First-principles data

DFT-HSE06 predicts that tetragonal P42/nmc Hf0.25Zr0.75O2 with Mg substituting 6.25% of the cation sites and charge-compensating vacancies on 3.12% of the O sites (stress-free, Zr23Hf7Mg2O62 SQS supercell, one configuration) (remark: not checked against measurements; the tetragonal cell is distorted, and is tetragonal only on average) has a calculated band-gap energy (counting any defect levels) of 5.73 eV. DFT-r2SCAN gives ZrO2 in space group Pca2₁ (No. 29) (pinned to the (011) surface mesh of the polar phase at +1% biaxial strain, own lowest-energy film orientation) (remark: not checked against measurements) a calculated band-gap energy of 4.38 eV. HSE06 on r2SCAN+rVV10 geometries gives zinc blende AlN with Mg on 18.8% of the cation sites and compensating vacancies on 6.25% of the N sites (stress-free, one quasi-random Al39Mg9N45 cell) (remark: this method missed its lab check) a calculated band-gap energy (counting any defect levels) of 2.07 eV. HSE06 on r2SCAN+rVV10 geometries predicts that tetragonal P42/nmc ZrO2 with Nd substituting 6.25% of the cation sites and charge-compensating vacancies on 1.56% of the O sites (polar-phase (111) in-plane lattice, ε∥ = +2%, this phase in its lowest-energy epitaxial orientation, single quasirandom Zr30Nd2O63 supercell) (remark: not checked against measurements; the tetragonal cell is distorted, and is tetragonal only on average; 4f levels left out) has a calculated band-gap energy (counting any defect levels) of 5.47 eV. HSE06 on r2SCAN+rVV10 geometries predicts that the polar Pca2₁ phase of ZrO2 with 6.25 cat.% La and 3.12 cat.% Mo (stress-free, Zr29La2MoO64 SQS supercell, one configuration) (remark: not checked against measurements) has a calculated band-gap energy (counting any defect levels) of 3.25 eV. DFT (LDA) gives zinc blende ZnS doped with 25% Ca on the cation sites (stress-free, Zn36Ca12S48 SQS supercell, one configuration) (remark: the same calculation in HSE06 missed its lab check) a calculated band-gap energy (counting any defect levels) of 2.10 eV. HSE06 on r2SCAN+rVV10 geometries predicts that monoclinic (P21/c) ZrO2 with Mg on 3.12% of the cation sites, compensating vacancies on 1.56% of the O sites and uncompensated vacancies on 3.12% of the O sites (stress-free, one quasi-random Zr31MgO61 cell) (remark: not checked against measurements) has a calculated band-gap energy (counting any defect levels) of 1.50 eV. DFT (LDA) predicts that Ca5Ti4O13 (Cmc2_1, orthorhombic) (remark: this method missed its lab check) has a calculated band-gap energy of 2.44 eV. r2SCAN+rVV10 predicts that perovskite BaZrO3 with 1 substitutional Zn_Zr and 1 V_O in 8 formula units (lowest-energy config. found, stress = 0, SG Cm) (remark: not checked against measurements; its symmetry isn't settled) has a calculated band-gap energy of 2.59 eV. HSE06 on r2SCAN+rVV10 geometries gives polar orthorhombic (Pca21) ZrO2 with Y on 6.25% of the cation sites and V on 6.25% of the cation sites (stress-free, one quasi-random Zr28Y2V2O64 cell, uniform polarization reversal through the tetragonal structure) a calculated band-gap energy (at the transition state) of 3.59 eV. HSE06 on r2SCAN+rVV10 geometries gives (Ga, Lu) co-doped layered hexagonal AlN with 12.5% Ga and 12.5% Lu on the cation sites, layers held flat (stress-free, Al36Ga6Lu6N48 SQS supercell, one configuration) (remark: this method missed its lab check) a calculated band-gap energy (counting any defect levels) of 3.73 eV. HSE06 on r2SCAN+rVV10 geometries gives Pca2₁ HfO2 with 12.5% Pr on cation sites, compensated by vacancies on 3.12% of O sites (stress-free, Hf28Pr4O62 SQS supercell, one configuration) (remark: not checked against measurements; the polar phase is strongly distorted; 4f levels left out) a calculated band-gap energy (counting any defect levels) of 5.57 eV. HSE06 on r2SCAN+rVV10 geometries gives wurtzite Al0.67Sc0.33N with P on 4.17% of the anion sites (stress-free, one quasi-random Al32Sc16P2N46 cell, uniform polarization reversal through the layered hexagonal structure) a calculated band-gap energy (at the transition state) of 2.66 eV. HSE06 on r2SCAN+rVV10 geometries predicts that monoclinic (P21/c) ZrO2 with La on 3.12% of the cation sites, Sc on 3.12% of the cation sites and compensating vacancies on 1.56% of the O sites (stress-free, one quasi-random Zr30LaScO63 cell) (remark: not checked against measurements) has a calculated band-gap energy (counting any defect levels) of 4.90 eV. r2SCAN+rVV10 gives perovskite SrHfO3 with 1 Hf replaced by Zn and 2 Sr by La in a supercell of 8 formula units (space group P1, fully optimized lattice, most stable atomic arrangement found) (remark: not checked against measurements) a calculated band-gap energy of 3.85 eV. r2SCAN+rVV10 gives zincblende Zn0.67Mg0.33O with 12.5% Al and 6.25% charge-compensating vacancies on the cation sublattice (stress-free, Zn23Mg16Al6O48 SQS supercell, one configuration) (remark: the same calculation in HSE06 missed its lab check) a calculated band-gap energy (counting any defect levels) of 1.87 eV. DFT-PBEsol gives h-BN-like ZnO with 2.08% Hf and 2.08% compensating vacancies on the cation sublattice, constrained to be planar (stress-free, Zn46HfO48 SQS supercell, one configuration) (remark: the same calculation in HSE06 missed its lab check) a calculated band-gap energy (counting any defect levels) of 1.04 eV. HSE06 on r2SCAN+rVV10 geometries gives an AbC BcA-stacked parallel CdBr2 bilayer (stacking listed bottom to top, anions in uppercase) (remark: not checked against measurements) a calculated band-gap energy of 4.31 eV. HSE06 on r2SCAN+rVV10 geometries gives a van der Waals heterobilayer of ZnBr2 (CdI2 structure) on SnSe2, antiparallel, in AbC BaC stacking (stacking listed bottom to top, anions in uppercase, layers strained to a common in-plane lattice constant) (remark: not checked against measurements) a calculated band-gap energy of 1.42 eV. DFT (LDA) gives zinc blende AlN co-doped with 8.33% Be and 8.33% Hf on the cation sites (stress-free, Al40Be4Hf4N48 SQS supercell, one configuration) (remark: the same calculation in HSE06 missed its lab check) a calculated band-gap energy (counting any defect levels) of 2.48 eV. HSE06 on r2SCAN+rVV10 geometries gives Ca-doped polar orthorhombic (Pca2_1) HfO2 with Ca on 3.12% of cation sites, compensating vacancies on 1.56% and uncompensated vacancies on 3.12% of the O sites (σ = 0, one Hf31CaO61 SQS supercell, coherent polarization reversal with polar/spacer layer exchange) a calculated band-gap energy (at the transition state) of 2.27 eV. r2SCAN+rVV10 predicts that AlSe/ZrS2 bilayer with AlSe in the GaSe structure on top, antiparallel, AbC BaaB stacking (stacking listed bottom to top, anions in uppercase, layers strained to a common in-plane lattice constant) (remark: not checked against measurements) has a calculated band-gap energy of 0.84 eV. DFT-r2SCAN gives Mg-doped GaN in the planar-constrained layered hexagonal phase (18.8% cation substitution, compensating vacancies at 6.25% of N sites) (stress-free, Ga39Mg9N45 SQS supercell, one configuration) (remark: the same calculation in HSE06 missed its lab check; a structure wasn't relaxed in its final electronic state; a structure has almost no gap, so the k-mesh may be too coarse) a calculated band-gap energy (counting any defect levels) of 0.00 eV. HSE06 on r2SCAN+rVV10 geometries predicts that wurtzite GaN with Gd on 33.3% of the cation sites ((0001) film at +2% biaxial strain, one quasi-random Ga32Gd16N48 cell, lowest unconstrained path found for polarization reversal in 48 formula units) (remark: 4f levels left out) has a calculated band-gap energy (at the transition state) of 2.47 eV. DFT-r2SCAN predicts that Mg/Ge co-doped rocksalt GaN with 25% Mg and 25% Ge on the cation sites (stress-free, Ga24Mg12Ge12N48 SQS supercell, one configuration) (remark: the same calculation in HSE06 missed its lab check) has a calculated band-gap energy (counting any defect levels) of 1.73 eV. DFT-PBEsol predicts that a two-dimensional PbTe monolayer with the SnS-type lattice (relaxed from a polar start) (remark: not checked against measurements; it has no polar well) has a calculated band-gap energy of 1.15 eV. HSE06 on r2SCAN+rVV10 geometries gives tetragonal P42/nmc Hf0.5Zr0.5O2 with Tb substituting 12.5% of the cation sites and charge-compensating vacancies on 3.12% of the O sites (stress-free, Hf14Zr14Tb4O62 SQS supercell, one configuration) (remark: not checked against measurements; the tetragonal cell is distorted, and is tetragonal only on average; nearer to cubic than to tetragonal; 4f levels left out) a calculated band-gap energy (counting any defect levels) of 5.59 eV. HSE06 on r2SCAN+rVV10 geometries predicts that Pca2₁ HfO2 with 6.25% Sr on cation sites, compensated by vacancies on 3.12% of O sites (polar-phase (001) in-plane lattice, ε∥ = -2%, this phase in its lowest-energy epitaxial orientation, single quasirandom Hf30Sr2O62 supercell) (remark: not checked against measurements) has a calculated band-gap energy (counting any defect levels) of 5.24 eV. HSE06 on r2SCAN+rVV10 geometries gives perovskite BaTiO3 with 2 substitutional Er_Ti and 1 V_O in 8 formula units (space group P1, fully optimized lattice, most stable atomic arrangement found) (remark: not checked against measurements; 4f levels left out) a calculated band-gap energy of 4.17 eV. HSE06 on r2SCAN+rVV10 geometries predicts that antipolar Hf0.5Zr0.5O2, orthorhombic, SG 61 (Pbca) (polar-phase (011) in-plane lattice, ε∥ = 0%, this phase in its lowest-energy epitaxial orientation, single quasirandom Hf16Zr16O64 supercell) (remark: not checked against measurements) has a calculated band-gap energy of 5.65 eV. DD-PBE0 on r2SCAN+rVV10 geometries gives a rutile TiO2 supercell (16 formula units) with 1 In and 1 Ta substituting for Ti atoms (lowest-energy config. found, stress = 0, SG Cm) (remark: not checked against measurements; the rutile cell can't hold a distortion that may lower it) a calculated band-gap energy of 3.08 eV. HSE06 on r2SCAN+rVV10 geometries predicts that Pca2₁ HfO2 with 6.25% Ca on cation sites, compensated by vacancies on 3.12% of O sites (+2% biaxially strained (111) film, disorder represented by a single Hf30Ca2O62 SQS, concerted polarization flip along the tetragonal pathway) (remark: the tetragonal structure is distorted) has a calculated band-gap energy (at the transition state) of 5.33 eV.